Calculations on the monoclinic Ta2ZnO6(001) surface in C2 (5.8 Å film) with HSE06@PBE yield a VBM depth below vacuum of 7.28 eV.
Calculations on orthorhombic NbTiSi4 in F222 with r2SCAN meta-GGA yield an atomic volume of 14.3 A^3/atom.